P4Se3Ta4Te [No. 5] was studied in PET-MAD-S 1.6 (machine-learned potential), where its Hill-averaged shear modulus GH equals 73.27 GPa, its isotropic Young's modulus in the Voigt–Reuss–Hill (VRH) scheme equals 179.4 GPa, its ω_max(Γ) of the simulation cell equals 354.2 cm-1, its excess enthalpy over a mechanical mixture of Immm TaPSe and Immm TaPTe equals 14.85 meV per atom, its ν (Hill average) equals 0.224 and its polycrystalline longitudinal sound velocity equals 4.691 km/s.
Ta2Co3Cu [R-3m] was studied in HSE (remark: without LO-TO splitting), where its ω_max(Γ) equals 419 cm-1.
SSe2Sr3 [No. 164] was studied in GGA-PBEsol (remark: without LO-TO splitting), where its ω_max(Γ) equals 231 cm-1.
the cesium vanadium manganese fluoride Cs2VMnF6 [No. 225] was studied in SevenNet-0 (machine-learned potential), where its bulk modulus K equals 56 GPa.
ILi6O5Sb [No. 216] was studied in GGA-PBEsol, where its computed minimum direct energy gap equals 2.316 eV.
Y2C3N6 [C2/m] was studied in PET-OMAD-S (machine-learned potential) (remark: without LO-TO splitting), where its ω_max(Γ) equals 2085 cm-1.
Within MS1, the titanium silicide Ti2Si [No. 129] is found to have an average DOS within approximately ±0.2 eV of the Fermi level of 0.873 states/eV per atom and an energy difference ΔE with respect to the P-62m phase of 67.62 meV per atom.
Within optB88-vdW, the Ti-Nb-Pd compound Ti3NbPd2 [No. 123] is found to have a computed VBM–CBM gap of 0.00 eV.